Simulation summary

Q: What does r²SCAN+U give for orthorhombic LiFeO₃ in Fddd?
A: The density is 3.85 g/cm³ and the energy above competing phases is 156 meV/atom.

Task: estimate the r²SCAN+rVV10 result for trigonal Ca₂SeI₂ in P3̄m1.
Answer: volume 33.9 Å³ per atom

Task: estimate the DFT (r2SCAN) result for cubic V₃Al in Pm3̄m.
Answer: density 5.41 g/cm³, cohesive energy 4.52 eV/atom and states at Fermi level 1.18 per eV per atom

Task: estimate the r²SCAN+rVV10 result for orthorhombic osmium(IV) fluoride in Fdd2 (remark: the magnetic order is undecided).
Answer: net moment 0.40 μB per atom

Task: estimate the hybrid DFT (HSE06) result for rhombohedral LaTeI in R3̄m.
Answer: calculated least direct gap 2.80 eV

Q: What does DFT-PBE give for V3WB4 in Pmm2?
A: The bulk modulus is 291 GPa.

Q: What does DFT (r2SCAN) give for monoclinic Mg₄Mn₅(AsO₄)₆ in P2₁/c?
A: The energy of formation is -1.93 eV per atom.

Task: estimate the PET-OMat, by classical dynamics at 300 K result for orthorhombic GdPt₂Si in Pnma (temperature: 1200).
Answer: linear thermal expansion at 300 K in dynamics under a universal potential 13.9 10⁻⁶/K

Q: What does r²SCAN+rVV10 give for rhombohedral CoVO₃ in R3̄?
A: The largest atomic moment is 2.43 μB and the magnetisation is 0.00 T.

Q: What does the learned potential PET-OMATPES, at its own relaxed structure and not DFT's give for orthorhombic CsLiMnO₃ in Pmma?
A: The volume, as a learned potential alone relaxes it is 14.71 Å³ per atom, the formation energy, as a learned potential alone relaxes it is -2.009 eV per atom and the energy above rivals, as a learned potential alone relaxes it is 44 meV per atom.

Task: estimate the DFT (r2SCAN) result for NaMn4AsS3 in P4mm.
Answer: largest atomic moment 3.97 μB, magnetisation 0.00 T and lead of parallel spins over the best other order -413 meV per magnetic atom

Task: estimate the r²SCAN+rVV10 result for tetragonal K₂TiBrCl₅ in I4mm.
Answer: energy of formation -2.07 eV per atom